Q: What does r2SCAN molecular dynamics give for the recoil ejection of O from the surface of chlorinated monoclinic HfO<sub>2</sub>(-111) (2.3 terminal Cl nm⁻², 6.9 bridging Cl nm⁻²) (primary knock-on atom O, 2.20 Å deeper than the outermost atom, 3 O–Hf bonds to the slab, directed along the normal toward vacuum, 1.31 nm² cell, 0 K) (remark: not checked against measurements; it passes close to another atom; from the kinematics of one elastic head-on hit from behind, so not a sputtering threshold)?
A: The minimum He ion energy to give the threshold recoil is 17.0 eV, the minimum Ne ion energy to give the threshold recoil is 11.0 eV, the minimum Ar ion energy to give the threshold recoil is 13.3 eV, the minimum Kr ion energy to give the threshold recoil is 20.2 eV, the minimum Xe ion energy to give the threshold recoil is 28.1 eV and the minimum electron energy to give the threshold recoil is 74.1 keV.

Task: estimate the r2SCAN+rVV10 on rescaled r2SCAN geometries result for S<sub>i</sub> diffusion in hexagonal C1 W1 in P-6m2, no. 187 (host C pushed off its site and replaced by S in the relaxed initial state) (remark: not checked against measurements; the small cell strains the saddle, raising its energy; a lower path may have been missed).
Answer: migration barrier for diffusion in three dimensions (without zero-point energy) 5.10 eV and migration barrier for diffusion in three dimensions (with zero-point energy from r2SCAN) 5.10 eV